We ran DFT-HSE06 on the KRuTeO6 (11-20) surface (P312) (7.8 Å thick) (remark: not the ground state) and found that its electron affinity (EA) is 5.7 eV.

We ran rVV10 on a 2D sheet of bismuth telluride (R3m) (1 layer thick) and found that its electron affinity (EA) is 4.7 eV. In the lab, Bi2Te3 (R-3m) shows an electron affinity of 5.2 eV.